Computed values

Calculations on the etch step CHF3(g) → CHF2 (on 1 Ag) + F (on 3 Ag) (CHF3 breaking its C-F bond) on pristine Ag(111) surface (1.15 nm² cell) with r2SCAN+rVV10 yield an interatomic F-C distance in the activated complex (bond cleaved by the reaction) of 2.16 Å and a lower bound on the imaginary frequency of the first-order saddle point of 286 cm^-1.